Calculated properties

At the r2SCAN level, a C–Sc defect pair (C_O–Sc_Hf) in HfZrO4 (Pc) (polar orthorhombic polymorph, (001) planes occupied alternately by hafnium and zirconium, defect of net charge -1 at the oxygen position 2.04 to 2.13 Å from 2 Hf and 2.17 Å from 1 Zr) (remark: such values missed their lab check, which had only other elements) shows a Zr 3d initial-state CLS (binding-energy scale, perfect-crystal reference) of one atom at a distance of 2.6 Å from the defect centre of -0.71 eV, a Hf 4f initial-state CLS (binding-energy scale, perfect-crystal reference) of one atom at a distance of 3.0 Å from the defect centre of -0.51 eV, a Zr 3d initial-state CLS (binding-energy scale, perfect-crystal reference) of one atom at a distance of 3.1 Å from the defect centre of -0.41 eV and a Hf 4f initial-state CLS (binding-energy scale, perfect-crystal reference) of one atom at a distance of 4.8 Å from the defect centre of -0.29 eV.
According to optB86b-vdW on r2SCAN geometries, Ga migration by the vacancy mechanism in TiTaN2 (I41/amd) (an ordered alloy, on N's site, paired with a vacancy of N) (remark: the same calculation in r2SCAN missed its lab check; diffusion in real samples may be far faster) has an activation energy of diffusion with equilibrium vacancies, referenced to N2 of 4.57 eV.